formula & space group & method & shear modulus [GPa] & Young's modulus [GPa] & Poisson ratio & density [g/cm³] & hydrostatic bulk modulus [GPa] & universal anisotropy index \\
\hline
CaHf2Ir2 & I4/mmm & r2SCAN meta-GGA & 34.1 & 94.1 & 0.38 & 11.8 & 130 & 0.79 \\
Hf2ZrNi4As4 & #6 & r2SCAN meta-GGA & 69.9 & 181 & 0.30 & 9.34 & 148 & 0.10 \\